[r2SCAN] Mg₆Cd₂Ti₄O₇ in P3̄m1: shear modulus = 89 GPa, Young's modulus = 220 GPa
[r2SCAN] VGaGe in Fdd2: shear modulus = 92 GPa, Young's modulus = 215 GPa
[r2SCAN] CoPt₂Cu in P4/mmm: shear modulus = 80 GPa, Young's modulus = 214 GPa
[r2SCAN] Mn9Ag2Al5 in P4/mmm: shear modulus = 58 GPa, Young's modulus = 137 GPa
[r2SCAN+rVV10] NaPb₂BiSe₂S₂ in R3̄m: shear modulus = 24 GPa, Young's modulus = 61 GPa
[r2SCAN] AcSCl in F4̄3m: shear modulus = 23 GPa, Young's modulus = 62 GPa
[r2SCAN] AlVO₄ in P1̄: shear modulus = 60 GPa, Young's modulus = 155 GPa
[r2SCAN] Sc2Co5NiB in I4mm: shear modulus = 58 GPa, Young's modulus = 158 GPa
[r2SCAN+rVV10] SiTe in P2₁/c: shear modulus = 16 GPa, Young's modulus = 39 GPa
[r2SCAN+rVV10] TlSbO₃ in P6₃22: shear modulus = 26 GPa, Young's modulus = 64 GPa
[r2SCAN] RuIr₂ in P6₃/mmc: shear modulus = 154 GPa, Young's modulus = 406 GPa
[r2SCAN] La₃NTe₃ in Pnma: shear modulus = 22 GPa, Young's modulus = 56 GPa
[r2SCAN+U+rVV10] TlFe(BO₃)(NO₃) in R3: shear modulus = 18 GPa, Young's modulus = 47 GPa
[r2SCAN+rVV10] Bi₁₀Se₃ in R3̄m: shear modulus = 13 GPa, Young's modulus = 35 GPa
[r2SCAN] ThRuTe in F4̄3m: shear modulus = 42 GPa, Young's modulus = 113 GPa
[r2SCAN+rVV10] GaCl2 in Pnna: shear modulus = 7 GPa, Young's modulus = 19 GPa
[r2SCAN] Al₃Mo₈N₁₆ in R3̄m: shear modulus = 205 GPa, Young's modulus = 502 GPa
[r2SCAN] K₂HgO₂ in I4/mmm: shear modulus = 16 GPa, Young's modulus = 41 GPa
[PBEsol] Sc4Ti4WRu6Ir in Fm-3m: shear modulus = 76 GPa, Young's modulus = 202 GPa
[r2SCAN] HfZr₃N in Pmn2₁: shear modulus = 64 GPa, Young's modulus = 165 GPa
[r2SCAN+D4] TaSe₃ in P2₁/m: shear modulus = 26 GPa, Young's modulus = 64 GPa
[r2SCAN] MgHfZr₄N₆ in R3̄m: shear modulus = 163 GPa, Young's modulus = 397 GPa
[r2SCAN] MnUO₄ in Pbcn: shear modulus = 57 GPa, Young's modulus = 153 GPa
[r2SCAN] Ba₂Y₂O₅ in Ima2: shear modulus = 42 GPa, Young's modulus = 110 GPa